Simulation summary

Task: estimate the DFT-r2SCAN result for Ba2Si5N8 (space group Pmn2_1).
Answer: mean atomic volume 12.6 Å3/atom

Q: What does DFT-r2SCAN give for AlSc3N (space group Pm-3m)?
A: The mean atomic volume is 17.1 Å3/atom.

Q: What does DFT-r2SCAN give for Mg2Ag6Sb (space group P42/mnm)?
A: The mean atomic volume is 18.4 Å3/atom.

Task: estimate the DFT-r2SCAN result for Zn2OTe (space group I-42d).
Answer: mean atomic volume 18.5 Å3/atom